| crystal | case | functional | remark | energy relative to 0.25 perovskite BaTiO3 + 0.75 perovskite BaSnO3 [meV per formula unit] |
|---|---|---|---|---|
| perovskite (BaTiO3)_8 containing 6 substitutional Sn at Ti positions | single quasi-random supercell, zero stress | GGA-PBEsol | not checked against measurements | -2.7 |